First-principles data

BaPt2Zn4 [I4/mmm] by HSE03 (remark: without LO-TO splitting) -> highest optical phonon frequency at Γ 206 1/cm
TiPt2Cu [I4/mmm] by DFT-PBEsol (remark: without LO-TO splitting) -> highest optical phonon frequency at Γ 242 1/cm
VZnBr4 [C2/m] by HSE06+D3(BJ) (remark: not the ground state; without LO-TO splitting) -> highest optical phonon frequency at Γ 254 1/cm
BSeF [P3m1] by rev-vdW-DF2 (remark: without LO-TO splitting) -> highest optical phonon frequency at Γ 1178 1/cm